{"compound": "FeNbSb half-Heusler", "method": "r2SCAN+rVV10", "density [g/cm³]": 8.71, "energy above competing phases [meV/atom]": -23, "cohesive energy [eV/atom]": 5.10}
{"compound": "BePd6Sb2", "space_group": "P-62m", "method": "r2SCAN meta-GGA", "density [g/cm³]": 10.47, "energy above competing phases [meV/atom]": 7, "cohesive energy [eV/atom]": 4.19, "states at Fermi level [per eV per atom]": 0.26}
{"compound": "Bi2MgTe4", "space_group": "R-3m", "method": "r2SCAN meta-GGA", "density [g/cm³]": 6.70, "energy above competing phases [meV/atom]": 21, "cohesive energy [eV/atom]": 2.67}
{"compound": "AcNi2Sn2", "space_group": "Fddd", "method": "r2SCAN meta-GGA", "density [g/cm³]": 8.78, "energy above competing phases [meV/atom]": 22, "cohesive energy [eV/atom]": 4.38, "states at Fermi level [per eV per atom]": 0.74}
{"compound": "Gd3Pd4", "space_group": "R-3", "method": "r2SCAN meta-GGA", "density [g/cm³]": 10.11, "energy above competing phases [meV/atom]": -3, "cohesive energy [eV/atom]": 4.93, "states at Fermi level [per eV per atom]": 0.45}
{"compound": "CaLi8Zn4", "space_group": "I4/mmm", "method": "r2SCAN meta-GGA", "density [g/cm³]": 2.55, "energy above competing phases [meV/atom]": 6, "cohesive energy [eV/atom]": 1.72, "states at Fermi level [per eV per atom]": 0.39}
{"compound": "C14 Ni3SiTi2", "method": "r2SCAN meta-GGA", "density [g/cm³]": 6.71, "energy above competing phases [meV/atom]": 19, "cohesive energy [eV/atom]": 5.30, "states at Fermi level [per eV per atom]": 0.86}
{"compound": "CaHg6La", "space_group": "P-6m2", "method": "r2SCAN meta-GGA", "density [g/cm³]": 11.32, "energy above competing phases [meV/atom]": 11, "cohesive energy [eV/atom]": 1.56, "states at Fermi level [per eV per atom]": 0.66}
{"compound": "La3O3Se", "space_group": "R-3", "method": "r2SCAN+rVV10", "density [g/cm³]": 5.94, "energy above competing phases [meV/atom]": 36, "cohesive energy [eV/atom]": 6.73}
{"compound": "SrBiO3", "space_group": "P21/c", "method": "r2SCAN+rVV10", "density [g/cm³]": 7.47, "energy above competing phases [meV/atom]": -11, "cohesive energy [eV/atom]": 4.67}
{"compound": "Ba3Lu4O9", "space_group": "R32", "method": "r2SCAN meta-GGA", "density [g/cm³]": 8.06, "energy above competing phases [meV/atom]": 8, "cohesive energy [eV/atom]": 6.54}
{"compound": "Cu6ScSi2", "space_group": "P4/mmm", "method": "r2SCAN meta-GGA", "density [g/cm³]": 6.75, "energy above competing phases [meV/atom]": 39, "cohesive energy [eV/atom]": 4.34, "states at Fermi level [per eV per atom]": 0.33}
{"compound": "C4CaNi3O12", "space_group": "R32", "method": "r2SCAN+U", "density [g/cm³]": 3.80, "energy above competing phases [meV/atom]": 22}
{"compound": "BCY", "space_group": "C2/m", "method": "r2SCAN meta-GGA", "density [g/cm³]": 4.36, "energy above competing phases [meV/atom]": 25, "states at Fermi level [per eV per atom]": 0.21}
{"compound": "InMn2Ti3", "space_group": "P4/mmm", "method": "r2SCAN meta-GGA", "density [g/cm³]": 6.78, "cohesive energy [eV/atom]": 3.98, "states at Fermi level [per eV per atom]": 0.39}
{"compound": "BiSb2Se4", "space_group": "R-3m", "method": "r2SCAN+rVV10", "density [g/cm³]": 6.52, "energy above competing phases [meV/atom]": 103, "cohesive energy [eV/atom]": 2.91, "states at Fermi level [per eV per atom]": 0.44}